Computed values

Formula; Space group; System; Functional; Remark; Result
Ga3NAs2; C2221; V_N^×, supercell size: 24 atoms, reference: pure elements; TM; doubtful: it includes the strain energy of another functional's geometry; formation energy 2.03 eV
CuCa2O3; Immm; Zr_Cu, 20% Zr substitution; HSE06 hybrid DFT; -; density of states within about 0.4 eV of the Fermi energy 0.126 states/eV per atom